Simulation summary

crystal & space group & theory & states at the Fermi level [per eV per atom] \\
\hline
MoCrFe & R-3m & r2SCAN & 1.16 \\
AgSbSe$_{2}$ & I4$_{1}$/amd & r2SCAN & 0.10 \\
Ti3Fe & Cmcm & r2SCAN & 1.12 \\
Rh$_{2}$SbTe & P$\bar{6}$m2 & r2SCAN & 0.52 \\
Y3Ni2Al6 & Im-3m & r2SCAN & 0.28 \\
La$_{2}$NiGa$_{6}$ & Fm$\bar{3}$m & r2SCAN & 0.34 \\
Ca$_{3}$Ru & Cmcm & r2SCAN+rVV10 & 0.56 \\
TlEuS2 & R-3m & r2SCAN+rVV10 & 0.65 \\
Ta$_{3}$GeB & Cmcm & r2SCAN & 0.26 \\
Y$_{2}$Au$_{4}$InGa$_{3}$ & P$\bar{4}$m2 & r2SCAN & 0.43 \\
Ti$_{2}$Mn$_{3}$Fe & P6$_{3}$/mmc & r2SCAN & 0.70 \\
PuRhBi & Pnma & r2SCAN & 0.65 \\
Au$_{3}$Bi & P6$_{3}$/mmc & r2SCAN & 0.29 \\
Ca$_{2}$ScIrO$_{6}$ & C2/m & r2SCAN & 0.28 \\
MnAu$_{3}$ & I4/mmm & r2SCAN & 0.26 \\
V$_{3}$FeAs$_{4}$ & Pm & r2SCAN & 0.34 \\